Calculated properties

Formula  Space group  Case  Theory  Remark  Result
alpha-sodium cobalt oxide  -  -  HSEsol  -  theoretical widest band gap in the vicinity of the Fermi level 4.019 eV; theoretical highest occupied to lowest unoccupied eigenvalue gap 4.019 eV
trigonal MnCl₃ (manganese(III) chloride)  P3₂12  two-dimensional structure, 1 layer  HSE06  not the ground state  largest atomic spin magnetic moment 3.711 μ_B
GeAsSe  -  two-dimensional structure  HSE03  -  EA 3.50 eV
hexagonal NbC (niobium carbide)  P6₃/mmc  (10-10) surface, 10.7 Å film  PBE  -  DOS within ~0.2 eV of EF 0.490 states/eV per atom
3C-silicon carbide  F-43m  Si(C)× center, 54-atom cell, Si-rich  PBEsol  -  formation energy 3.84 eV
tetragonal BaLaGaO₄(100) surface  I4mm  9.9 Å film  PBE0@PBE  -  theoretical VBM–CBM gap 4.23 eV
rhombohedral InAlSb₂(11-20) surface  R3m  11.4 Å film  HSE06@PBE  -  theoretical minimum direct band gap 1.184 eV
B27 titanium monosilicide(100) surface  -  12.9 Å film  PBE  -  DOS within ~0.2 eV of EF 0.524 states/eV per atom